First-principles data

ZrAuIn [P6$_{3}$/mmc] was studied in GGA-PBEsol, where its heat of formation equals -0.5 eV per atom.
Within PET-OMAD-S (machine-learned potential), AgAlGeS$_{4}$ [I-4] is found to have a heat of formation of -0.6 eV per atom.
Within HSE, AuCdCuZn [F-43m] (remark: doubtful: it includes the strain energy of another functional's geometry) is found to have a heat of formation of -0.1 eV per atom.
Sr$_{2}$BeP$_{2}$ [Cmc2$_{1}$] was studied in revTPSS (remark: doubtful: it includes the strain energy of another functional's geometry), where its heat of formation equals -1.0 eV per atom.
Al$_{5}$As$_{3}$Sb$_{2}$ [I-4m2] was studied in GGA-PBEsol, where its heat of formation equals -0.3 eV per atom.
SrAgO$_{2}$ [P4/mmm] was studied in optPBE-vdW, where its heat of formation equals -1.7 eV per atom.
Within r²SCAN, Hf$_{3}$SnSe$_{6}$Te$_{2}$ [P2/m] (remark: doubtful: it includes the strain energy of another functional's geometry) is found to have a heat of formation of -1.1 eV per atom.
MoSSe [P3m1] was studied in r²SCAN (remark: doubtful: it includes the strain energy of another functional's geometry), where its heat of formation equals -0.9 eV per atom.
Within RPA@r2SCAN, NaSrSb [F-43m] is found to have a heat of formation of -0.9 eV per atom.
Sr2AuSb [Fm-3m] was studied in PBEsol+D3, where its heat of formation equals -1.0 eV per atom.
Ca$_{2}$In$_{2}$Se$_{5}$ [P-3m1] was studied in LDA, where its heat of formation equals -1.2 eV per atom.
CoRh$_{3}$O$_{8}$ [R-3m] was studied in rVV10 (remark: doubtful), where its heat of formation equals -0.8 eV per atom.
Within GGA-PBEsol, HgZnSe$_{2}$ [P3m1] is found to have a heat of formation of -0.4 eV per atom.
BaPbHf$_{2}$O$_{6}$ [Imm2] was studied in SevenNet-0+D3(BJ) (machine-learned potential), where its heat of formation equals -3.1 eV per atom.
cubic Hf3N4 [I-43d] was studied in r²SCAN, where its heat of formation equals -1.8 eV per atom.
Sr2Sb2O5 [C2/m] was studied in SCAN (remark: doubtful: it includes the strain energy of another functional's geometry), where its heat of formation equals -2.1 eV per atom.
Within GGA-PBEsol, Ba$_{3}$SiS$_{5}$ [I4/mcm] is found to have a heat of formation of -1.8 eV per atom.
YPd$_{6}$Zn [P4/mmm] was studied in MACE-MPA-0 (machine-learned potential), where its heat of formation equals -0.6 eV per atom.
Be$_{2}$Sn$_{2}$P$_{3}$Sb [C2] was studied in GGA-PBEsol, where its heat of formation equals -0.1 eV per atom.
Within PET-MAD-S 1.6 (machine-learned potential), Fr$_{2}$Na$_{2}$TeSe [Imma] is found to have a heat of formation of -1.2 eV per atom.
K3NaMo2O8 [P-3m1] was studied in WC (remark: doubtful: it includes the strain energy of another functional's geometry), where its heat of formation equals -2.1 eV per atom.
Within LDA, TlGeI$_{3}$ [R-3] (remark: doubtful: it includes the strain energy of another functional's geometry) is found to have a heat of formation of -0.7 eV per atom.
Mg$_{4}$Pt$_{3}$AuGa$_{2}$ [C2] was studied in rev-vdW-DF2 (remark: doubtful: it includes the strain energy of another functional's geometry), where its heat of formation equals -0.7 eV per atom.
Within GGA-PBEsol, GePb$_{3}$SiC$_{4}$Sn [P1] is found to have a heat of formation of 0.9 eV per atom.
PNbO4 [Cmcm] was studied in HSE, where its heat of formation equals -2.1 eV per atom.
W$_{2}$NiSi [P4/mmm] was studied in HSE, where its heat of formation equals 0.1 eV per atom.
Measurements on HgTe (F-43m) find a formation enthalpy of -33.9 kJ/mol (298 K). HgTe [Pnma] was studied in r2SCAN+D3(BJ), where its heat of formation equals -0.1 eV per atom.
Within GGA-PBEsol, Zr$_{6}$CoSe$_{2}$ [P-62m] is found to have a heat of formation of -0.8 eV per atom.
Within HSE, Al$_{2}$WMo [Fm-3m] is found to have a heat of formation of 0.3 eV per atom.
Experiment gives HgCl2 (HgCl2 type, Pnma) a formation enthalpy of -55 kcal/mol, or -0.795 eV/atom (298 K). HgCl$_{2}$ [P3m1] was studied in HSE (remark: doubtful: it includes the strain energy of another functional's geometry), where its heat of formation equals -0.7 eV per atom.
Within PET-OMAD-S (machine-learned potential), In$_{2}$Ga$_{3}$P$_{5}$ [R3m] is found to have a heat of formation of -0.3 eV per atom.
MgZn7S6O2 [P3m1] was studied in LDA, where its heat of formation equals -1.1 eV per atom.